Formula & System & Functional & Remark & Shortest Al–Ru bond [Å] & Longest Al-Ru bond distance [Å] & Minimum Al–Al bond length [Å] & Longest Al-Al bond distance [Å] & Interatomic distance of the Al-O bond (substrate to adsorbate) [Å] \\
\hline
bare RuAl(110) & surface Al atom (bonded to 6 Ru and 4 Al, and to O of the adsorbate; 0.2 Å below the adsorbate-free surface's top heavy atom) beside intact adsorbed WOCl4, coverage 1.00 per nm² & r2SCAN+rVV10 & at best metastable, as a reacted form is lower & 2.41 & 2.68 & 2.79 & 3.01 & 1.99 \\